SnBiSe in P3m1, Pb substituting for Bi (next to 3 Bi and 3 Se), 1 in 8 / LDA (remark: doubtful: it includes the strain energy of another functional's geometry) / substitutional energy 0.11 eV
Al6 Co1 Si2 in P31m, Ni_Si center, sublattice concentration 1/12 / HSE06 (remark: doubtful) / substitutional energy -1.31 eV
As3 Ge1 La2 Pd4 in C222, Si_As center (5-fold site), sublattice concentration 1/9 / HSE06 / substitutional energy 0.18 eV
S3 Sn2 Te1 in P1, Cl_Te center (site 1 of 2), sublattice concentration 1/4 / r²SCAN+D3(BJ) / substitutional energy -1.42 eV
Pb3 S4 Sn1 in Pm, Bi_Sn center, sublattice concentration 1/4 / LDA (remark: doubtful: it includes the strain energy of another functional's geometry) / substitutional energy 0.51 eV
Al5 Fe4 Ga1 in P4/mmm, In_Ga center, sublattice concentration 1/4 / PBEsol / substitutional energy 0.63 eV
O3 Si1 Zn1 in Ibam, Sn_Si center, sublattice concentration 1/12 / AM05 (remark: doubtful: it includes the strain energy of another functional's geometry) / substitutional energy 4.81 eV
Cs2CaI4 in I4/mmm, Br substituting for I (2-fold site), 1 in 20 / SevenNet-l3i5 (machine-learned potential) / substitutional energy -0.43 eV
Sn1 Ti2 in P63/mmc, Pb_Ti center (11-fold site), sublattice concentration 1/24 / HSE06 / substitutional energy 3.24 eV
As1 Bi1 Sc4 Se2 in P2/m, P_Se center (site 2 of 2), sublattice concentration 1/8 / vdW-DF-cx (remark: doubtful: it includes the strain energy of another functional's geometry) / substitutional energy -0.13 eV
Cu3 Ga1 Ge4 La2 in P-4m2, Pb_Ge center (site 1 of 3), sublattice concentration 1/16 / HSE06 / substitutional energy 0.85 eV
awaruite (Ni3Fe), Rh_Fe center, sublattice concentration 1/8 / HSE06 (remark: doubtful: it includes the strain energy of another functional's geometry) / substitutional energy 0.96 eV
cubic double perovskite Sr2AlNbO6, Te_Al center, sublattice concentration 1/4 / r²SCAN / substitutional energy 10.37 eV
Ga4 La1 Pt6 in P-6m2, Li_Ga center (9-fold site), sublattice concentration 1/12 / MS-PBEl (remark: doubtful: it includes the strain energy of another functional's geometry) / substitutional energy 0.46 eV
V3Mo3B4 in C2, Nb substituting for V (6-fold site), 1 in 9 / r²SCAN / substitutional energy 0.19 eV
rock-salt CdSe, Cr_Cd center, sublattice concentration 1/27 / r²SCAN / substitutional energy -0.22 eV